PBE predicts that Na2In2S3 (C2/m) has a shortest distance from In to its first shell of neighbours of 2.536 Å and a longest distance from In to its first shell of neighbours of 2.767 Å.